First-principles data

According to DFT (r2SCAN), SiGa (I-4m2) has a calculated band gap of 0.0 eV.
At the BLYP level, HfV3In2C2 (P3m1) (remark: doubtful: it includes the strain energy of another functional's geometry) shows a heat of formation of -0.4 eV/atom.
At the DFT-PBEsol level, a sheet of CdBr2 shows a hole effective mass (harmonic mean over directions) of 0.802 m0.
According to vdW-DF-C09, Nb₃Al₂ (P4/mbm) (under 5 GPa pressure) has a density of states within about 0.2 eV of the Fermi energy of 0.402 states/eV per atom.
According to DFT-PBEsol, La2Zr2O7 (Fd-3m) (-1% biaxial strain in the (001) plane) has a hole effective mass (harmonic mean over directions) of 0.804 m0, a ΔE vs. the undeformed cell of 2.671 meV atom⁻¹ and a mean biaxial stress (tension positive) of -3.068 GPa.
According to HSE06+D3, SbCl₅ (antimony pentachloride) (P6₃/mmc) (under 0.5 GPa pressure) has a volume change of -6.580 %.
At the LAK level, ScTiRu₆B (I4̄m2) shows a density of states within about 0.4 eV of the Fermi energy of 1.107 states/eV per atom.
At the GLLB-SC level, CsRbK2Pt2Te4 (C2) (+1% biaxial strain in the (010) plane) shows a calculated minimum direct energy gap of 2.028 eV.